Computed values

Task: estimate the PBE+U result for BaNiFeF7 (barium nickel iron fluoride) (space group C2).
Answer: net magnetic moment 0.0 μB/atom

Task: estimate the PBE result for Mo2NiB (molybdenum nickel boride) (space group I-4).
Answer: net magnetic moment 0.0 μB/atom